Ca3AlN3 in P21/c by DFT-HSE06 => theoretical Eg 3.7 eV
monoclinic Yb(NO₃)₃ in P2₁/c by DFT-r2SCAN => average volume per atom 13 Å3/atom
tetragonal MgFeCrO₄ in P4₁22 by r²SCAN+U => bulk modulus B 192 GPa
tetragonal BaLa₂Se₄ in I-42d by DFT-HSE06 => theoretical min. direct gap 2.61 eV
tetragonal Nd₃Ru₂B₂N₃ (112) in I4/mmm by DFT-r2SCAN => work function Φ 3.1 eV
cubic Pa₃Ge in Pm-3m by DFT-r2SCAN => bulk modulus B 114 GPa
wolframite-type InVO4 in P2/c by DFT-HSE06 => theoretical min. direct gap 3.04 eV, theoretical fundamental gap including spin–orbit effects 3.04 eV
Ba3Te2O9 in P63/mmc, P on O's site by the study of a defect (r²SCAN, along one configuration coordinate) => defect emission linewidth (FWHM) at T = 300 K 0.62 eV, Huang–Rhys parameter S of the defect center 27.1